Within DFT-r2SCAN, an O atom (bonded to 1 Ga and 3 Zn; 3.28 Å from the defect) at an O vacancy holding one H (charge +1; as H on metal; the missing O was bonded to 3 In and 1 Zn; nearest metals Zn at 1.8 Å, In at 2.1 Å, In at 2.5 Å, In at 2.6 Å and Zn at 3.6 Å) in amorphous 3:1:2 indium-gallium-zinc oxide (remark: not checked against measurements; a learned potential made the glass; without the cell's charged background, about 0.2 eV higher per unit of positive charge; with the core hole its sign may differ) is found to have an initial-state contribution to the O 1s binding energy shift from the average over O atoms in the defect-free film of 0.57 eV and an initial-state contribution to the O 1s binding energy shift, referenced to the same atom with no defect present of 0.06 eV.
An O atom (in H3O3Si; bonded to H and O; accepting an H bond from O, donating an H bond to O) of the adsorbed product of the step O-SiH3* + O3 → O-SiH2(OOOH)* (earlier: SiH3(NiPr2) binds at O-H and loses NiPr2 as HNiPr2) on (101) surface of α-cristobalite SiO2 with a single-silanol density of 4.9 nm⁻² (coverage = 0.61/nm2) was studied in HSE06 ΔSCF on r2SCAN+rVV10 geometries (remark: its lab check passed, but had no case like this; the product may have lower forms; less sure, as electrons probably drifted into a level that the hole pulls down), where its O 1s binding energy (referenced to the vacuum level of the adsorbate-free surface, calibrated to one measured line) equals 539.76 eV and its binding energy offset of the oxygen 1s photoemission peak from the substrate's own peak equals 1.80 eV.